Computed values

We ran transition-state theory on ωB97M-V//r2SCAN+rVV10 with a CCSD(T) cluster correction on the reaction GaCl3(g) + H* → GaCl2* + HCl(g) (exchange with a surface group; the two bonds swap partners) at a surface Ge atom next to Si on H-terminated Si(001)-(2×1) (2.36 nm² surface cell) (remark: not checked against measurements) and found that its log10 of the rate constant of crossing the barrier in s⁻¹ (from the adsorbed state, 800 °C) is 7.3 and its log10 of the rate constant of crossing the barrier in s⁻¹ (from the adsorbed state, 1000 °C) is 8.2.
When the etch step (*O)Si(OH)3 + H2O(g) + H2O(g) → *OH + H2O(g) + Si(OH)4(g) (H2O breaking the last Si-O back bond, with a second H2O as the proton's relay; once the site has reacted with 1 H2O) on hydroxylated α-quartz SiO2(0001) (9.7 geminal silanols/nm²) (1.44 nm² surface cell) is calculated with transition-state theory on rev-vdW-DF2//r2SCAN+rVV10 (remark: r2SCAN+rVV10 missed its lab check on barriers; a higher saddle may lie on the way; the products lie above the transition state), the log10 of the rate constant of crossing the barrier in s⁻¹ (from the adsorbed state, 25 °C) is -23.3, the log10 of the rate constant of crossing the barrier in s⁻¹ (from the adsorbed state, 250 °C) is -8.5 and the log10 of the rate constant of crossing the barrier in s⁻¹ (from the adsorbed state, 600 °C) is -0.7.
We ran transition-state theory on HSE06-D3(BJ)//r2SCAN+rVV10 on the reaction Sb(CH3)3(g) → Sb(CH3)2* + CH3* (dissociative adsorption) at two bonded surface atoms (bare Si and bare Si) on otherwise H-covered Si(110) (1.25 nm² cell) (remark: r2SCAN+rVV10 missed its lab check on barriers) and found that its log10 of the rate constant of crossing the barrier in s⁻¹ (from the adsorbed state, 400 °C) is 1.6, its log10 of the rate constant of crossing the barrier in s⁻¹ (from the adsorbed state, 600 °C) is 4.7, its log10 of the rate constant of crossing the barrier in s⁻¹ (from the adsorbed state, 800 °C) is 6.6 and its log10 of the rate constant of crossing the barrier in s⁻¹ (from the adsorbed state, 1000 °C) is 8.0.